Calculated properties

The etch step (*O)SiF3 + Cl2(g) → *OCl + SiClF3(g) (Cl2 breaking the last Si-O back bond; once the site has reacted with 3 HF) on α-quartz SiO2(0001), fully dehydroxylated, Si–O–Si bridged (A_cell = 1.44 nm²) was studied in r2SCAN+rVV10, where its zero-point correction to the activation barrier (from the adsorbed state) equals -0.01 eV, its zero-point correction to the transition-state energy (relative to the separated reactants) equals 0.00 eV, its zero-point correction to the adsorption energy before reaction equals 0.01 eV and its zero-point correction to the reaction energy (from the separated reactants to the separated products) equals -0.02 eV.